First-principles data

1. rhombohedral yttrium niobium phosphide (YNbP2) [R-3m], with the lattice vectors of YHfP2: DFT-r2SCAN density of states N(E) averaged over approximately EF ± 0.2 eV 0.399 states/eV per atom, Fermi-surface average of vF 4.286 10⁵ m/s, direction-averaged ωp 3.325 eV, Drude plasma frequency for light polarized in the basal plane 3.533 eV, unscreened plasma frequency along c 2.867 eV, direction-averaged resistivity scaling figure of merit (ρ0λ) 20.73 10⁻¹⁶ Ω m²
2. monoclinic intermetallic Fe2CoMn3 [P2/m]: DFT (LDA) (remark: not the ground state; doubtful) density of states N(E) averaged over approximately EF ± 0.2 eV 1.405 states/eV per atom
3. tetragonal intermetallic IrPd3Al4 [P4/mmm]: WC density of states N(E) averaged over approximately EF ± 0.2 eV 0.282 states/eV per atom
4. orthorhombic Ca2SiAl [Cmcm]: DFT-r2SCAN density of states N(E) averaged over approximately EF ± 0.2 eV 0.487 states/eV per atom
5. L12 Ni3Pt [Pm-3m], (001) biaxial strain, ε = +1.5%: r2SCAN+SOC density of states N(E) averaged over approximately EF ± 0.2 eV 1.278 states/eV per atom, maximum atom-resolved spin moment 0.848 μ_B, magnitude of the largest atomic orbital magnetic moment 0.103 μ_B
6. tetragonal vanadium titanium silicide (VTiSi) [P4/nmm]: DFT-r2SCAN density of states N(E) averaged over approximately EF ± 0.2 eV 0.732 states/eV per atom, direction-averaged ωp 3.956 eV, Drude plasma frequency for light polarized in the basal plane 4.436 eV, unscreened plasma frequency along c 2.755 eV, direction-averaged resistivity scaling figure of merit (ρ0λ) 11.14 10⁻¹⁶ Ω m², ρλ figure of merit for basal-plane transport 9.177 10⁻¹⁶ Ω m²
7. tetragonal ordered Ba2Sb0.5As0.5 [P4/mmm]: r2SCAN+SOC density of states N(E) averaged over approximately EF ± 0.2 eV 0.595 states/eV per atom
8. tetragonal intermetallic V2Pd [P4/nmm], external pressure of 2 GPa: DFT-r2SCAN density of states N(E) averaged over approximately EF ± 0.2 eV 0.860 states/eV per atom
9. GeSiC [P3m1]: r2SCAN+rVV10 density of states N(E) averaged over approximately EF ± 0.2 eV 0.175 states/eV per atom
10. tetragonal zinc nickel phosphide (ZnNiP) [I4/mmm]: DFT-HSE06 density of states N(E) averaged over approximately EF ± 0.2 eV 0.168 states/eV per atom
11. tetragonal ordered GeS0.5Te0.5 [I-42d]: DFT-PBEsol density of states N(E) averaged over approximately EF ± 0.2 eV 0.370 states/eV per atom
12. cubic palladium (Pd) [Fm-3m], (111) biaxial strain, ε = +0.75%: HISS density of states N(E) averaged over approximately EF ± 0.2 eV 1.377 states/eV per atom, Fermi-surface average of vF 3.930 10⁵ m/s